Within B2GP-PLYP-D3(BJ)//ωB97X-D3(BJ), the gas-phase dissociative electron attachment e⁻ + SiMe2(tBu) → SiMe2 + tBu⁻ (remark: not checked against measurements) is found to have a thermochemical reaction threshold ΔE(0 K) of 2.45 eV.
Within r2SCAN-D4//ωB97X-D3(BJ), the gas-phase ion-pair formation e⁻ + EtOH → CH2OH⁺ + CH3⁻ + e⁻ (parent molecule: ethanol) (remark: not checked against measurements) is found to have a thermochemical reaction threshold ΔE(0 K) of 11.19 eV.
Within PBE0-D3(BJ)//ωB97X-D3(BJ), the gas-phase dissociative ionization e⁻ + NHMe → CH3 + NH⁺ + 2 e⁻ (parent molecule: methylaminyl radical) (remark: not checked against measurements; a ground state's spin is unsure) is found to have a thermochemical reaction threshold ΔE(0 K) of 17.06 eV.
Within PBE0-D3(BJ)//ωB97X-D3(BJ), the gas-phase dissociative electron attachment e⁻ + SnMe3Ph → SnMe3 + Ph⁻ (remark: not checked against measurements) is found to have a thermochemical reaction threshold ΔE(0 K) of 2.38 eV.